{"formula": "RbSr₂TaO₅", "sg": "Immm, No. 71", "xc": "r2SCAN+rVV10", "mean atomic volume [A^3/atom]": 15.9}
{"formula": "YIr3Al2", "sg": "P6/mmm", "xc": "PET-OMat-S (machine-learned potential)", "mean atomic volume [A^3/atom]": 17.2}
{"formula": "Ti₂FePdSb₂", "sg": "I4̄2d, No. 122", "xc": "r2SCAN", "mean atomic volume [A^3/atom]": 18.2}
{"formula": "Pt3TeSe2S3", "sg": "Cm", "xc": "rev-vdW-DF2", "mean atomic volume [A^3/atom]": 20.0}
{"formula": "Na₅PO₄Te", "sg": "P4/nmm, No. 129", "xc": "MACE-MPA-0+D3(BJ) (machine-learned potential)", "mean atomic volume [A^3/atom]": 18.3}
{"formula": "BaCaSr₂Cd₄", "sg": "Pm, No. 6", "xc": "r2SCAN", "mean atomic volume [A^3/atom]": 38.3}
{"formula": "chalcopyrite CdGeAs₂", "sg": "I4̄2d, No. 122", "xc": "r2SCAN", "mean atomic volume [A^3/atom]": 25.3}
{"formula": "Ni₃Fe₅", "sg": "Cmmm, No. 65", "xc": "r2SCAN", "remark": "doubtful: it relaxed to a cell whose proportions differ from the given one's by over 8%", "mean atomic volume [A^3/atom]": 11.4}
{"formula": "Mn₂Fe₂Pd₅PtNi₆", "sg": "Fmmm, No. 69", "xc": "PBEsol", "mean atomic volume [A^3/atom]": 12.5}
{"formula": "Hf2RuRh", "sg": "P4/mmm", "xc": "r2SCAN", "mean atomic volume [A^3/atom]": 16.9}
{"formula": "FeRuCoNi", "sg": "Fmmm, No. 69", "xc": "PBEsol", "mean atomic volume [A^3/atom]": 11.2}
{"formula": "NiTi2O5", "sg": "Cmcm", "xc": "PBEsol", "mean atomic volume [A^3/atom]": 11.1}
{"formula": "Ti₃MnCo₄", "sg": "Im3̄m, No. 229", "xc": "PET-OMat-S (machine-learned potential)", "mean atomic volume [A^3/atom]": 12.9}
{"formula": "MgZn₂O₃", "sg": "Pmn2₁, No. 31", "xc": "PBEsol", "mean atomic volume [A^3/atom]": 11.8}
{"formula": "Heusler Co2MnGa", "sg": "Fm-3m", "xc": "PET-OMat-S (machine-learned potential)", "mean atomic volume [A^3/atom]": 11.5}
{"formula": "In₄SeS₇", "sg": "Cm, No. 8", "xc": "rVV10", "mean atomic volume [A^3/atom]": 23.9}